orthorhombic Ca2SiSe4 (Pnma, orthorhombic) | an estimate of Eu²⁺'s light (r2SCAN+U ΔSCF and a learned potential's force constants) | estimated Stokes shift of divalent europium luminescence: 0.41 eV | estimated Eu²⁺ emission bandwidth at room temperature: 248 meV
cubic Ba4KB3N6 (Im-3m, cubic) | an estimate of the light of Eu²⁺ (r2SCAN+U ΔSCF and a learned potential's force constants) | estimated Stokes shift of divalent europium luminescence: 0.49 eV | estimated Eu²⁺ emission bandwidth at room temperature: 283 meV